With PBE, we obtain for V2NbTa2C5 (Immm) (+1.2% uniaxial strain along [010]) an electronic DOS in a window of about ±0.2 eV centered on the Fermi energy of 0.465 states/eV per atom, an E_strain of 2.634 meV per atom and an axial stress under uniaxial loading (tensile positive) of 7.229 GPa.